Simulation summary

rhombohedral Li8BaCd (R-3m, No. 166)
functional: r2SCAN
D_calc: 2.00 g/cm3
decomposition energy ΔE_d (compound minus competing phases): 45 meV/atom
E_coh per atom: 1.60 eV per atom
DOS at the Fermi level: 0.60 per eV per atom

KLiWO4 (P63)
functional: r2SCAN
D_calc: 3.99 g/cm3
decomposition energy ΔE_d (compound minus competing phases): 15 meV/atom
E_coh per atom: 5.48 eV per atom